DFT results

| Compound | Functional | Shortest distance across [Å] | Interface dipole [eV] |
|---|---|---|---|
| orthorhombic chrome carbide (001)/orthorhombic AlInN₂ (100) [wurtzite (11-20)] junction | r2SCAN+rVV10 | 1.91 | 1.17 |
| hexagonal Sc₅Ge₃ (101̄0)/rhombohedral LaCuO₂ (011̄2) junction | r2SCAN+rVV10 | 2.02 | 0.90 |
| hexagonal lanthanum (0001)/rhombohedral yttrium oxyfluoride (0001) junction | r2SCAN+rVV10 | 2.57 | 1.03 |
| hexagonal Hf₅Ge₃ (101̄0)/hexagonal tungsten diselenide (0001) junction | r2SCAN+rVV10 | 2.68 | -0.46 |